Simulation summary

Σ17(530) grain boundary in W (structure 2) with B at interstitial site 1 and C at interstitial site 2 / r2SCAN (CP2K, on a learned potential's structure) / specific resistance 1.244 fΩ m²
Σ19(331) boundary in copper with silicon replacing the host atom at the tight site / r2SCAN (CP2K, on a learned potential's structure) / specific resistance 0.4757 fΩ m²
Σ3(111) molybdenum grain boundary with carbon segregated to interstitial site 1 / LDA (CP2K, unrelaxed, basis: double-ζ polarised) / specific resistance 1.089 fΩ m²
a (11-24) grain boundary in Ru, second form / LDA (SIESTA, on a learned potential's structure, single-ζ) / specific resistance 0.6414 fΩ m²
Σ11(113) grain boundary in Cu with a vacancy at the loose site in a 2-fold supercell / LDA (SIESTA, on a learned potential's structure, single-ζ) / specific resistance 0.2173 fΩ m²
Σ17(334) molybdenum grain boundary with sulfur atoms occupying interstices 1 and 3 / LDA (SIESTA, on a learned potential's structure, single-ζ) / specific resistance 1.184 fΩ m²
ruthenium (10-13) grain boundary containing interstitial sulfur (site 1) and interstitial carbon (site 2) / LDA (SIESTA, on a learned potential's structure, single-ζ) / specific resistance 0.7872 fΩ m²
W Σ5(310) GB with F substituting for W at the expanded site / r2SCAN (CP2K, on a learned potential's structure) / specific resistance 1.557 fΩ m²